Simulation summary

Q: What does vdW-DF-cx give for Bi2In2Te5 in P-3m1, #164?
A: The total magnetic moment per atom is 0.00 μ_B/atom.

Q: What does r²SCAN+rVV10 give for PtCuBe2 in Fm-3m, #225?
A: The total magnetic moment per atom is 0.00 μ_B/atom.

Q: What does r²SCAN+U give for CaCoRh2O5 in Cmcm, #63 (remark: the magnetic order is undecided)?
A: The total magnetic moment per atom is 0.00 μ_B/atom.

Task: estimate the r²SCAN+rVV10 result for BNH in Cmcm, #63.
Answer: total magnetic moment per atom 0.00 μ_B/atom

Q: What does r2SCAN give for SbB3O6 in C2, #5?
A: The total magnetic moment per atom is 0.00 μ_B/atom.

Q: What does HSE06 give for MnSnN2 in Pna21, #33?
A: The total magnetic moment per atom is 0.00 μ_B/atom.

Task: estimate the r2SCAN result for Co4InGe3 in R3.
Answer: total magnetic moment per atom 0.38 μ_B/atom

Task: estimate the r²SCANh result for GeWO4 in Cmmm.
Answer: total magnetic moment per atom 0.00 μ_B/atom

Q: What does r²SCAN+rVV10 give for Tl2CaTe2 in R-3m?
A: The total magnetic moment per atom is 0.00 μ_B/atom.

Q: What does r2SCAN give for Co3Ge2Si in P-6, #174?
A: The total magnetic moment per atom is 0.00 μ_B/atom.

Task: estimate the r²SCAN+rVV10 result for InSiPS in P1, #1.
Answer: total magnetic moment per atom 0.00 μ_B/atom

Task: estimate the HSE06 result for LaSc3Te6 in Cmc21.
Answer: total magnetic moment per atom 0.00 μ_B/atom

Task: estimate the r²SCAN+rVV10 result for TlBi in P-6m2, #187.
Answer: total magnetic moment per atom 0.00 μ_B/atom

Q: What does r2SCAN give for triclinic dysprosium disilicate (remark: 4f moments left out)?
A: The total magnetic moment per atom is 0.00 μ_B/atom.

Q: What does r²SCAN+rVV10 give for Rb2Pd3PtSe6 in P-3m1, #164?
A: The total magnetic moment per atom is 0.00 μ_B/atom.

Q: What does r²SCAN+rVV10 give for ordered Mg0.8Zn0.2Se in R3m, #160?
A: The total magnetic moment per atom is 0.00 μ_B/atom.

Task: estimate the r2SCAN result for Ca2Mg(CO3)3 in P31c, #159.
Answer: total magnetic moment per atom 0.00 μ_B/atom

Q: What does r2SCAN give for HfCoSn in P-62m, #189?
A: The total magnetic moment per atom is 0.00 μ_B/atom.

Q: What does r2SCAN give for SrMg3Te4 in P3m1, #156?
A: The total magnetic moment per atom is 0.00 μ_B/atom.

Task: estimate the r²SCAN+rVV10 result for PdPtS3 in P-1.
Answer: total magnetic moment per atom 0.00 μ_B/atom

Q: What does r²SCAN+rVV10 give for Mg4ReRu3B16 in Pm, #6?
A: The total magnetic moment per atom is 0.00 μ_B/atom.

Task: estimate the r2SCAN result for IrSi3As3 in P1, #1.
Answer: total magnetic moment per atom 0.00 μ_B/atom

Task: estimate the HSE06 result for Tl2Pb4Mg3Ge4S16 in I-42d, #122.
Answer: total magnetic moment per atom 0.00 μ_B/atom

Q: What does r²SCAN+rVV10 give for Fe2VSe3 in P21/m, #11?
A: The total magnetic moment per atom is 0.00 μ_B/atom.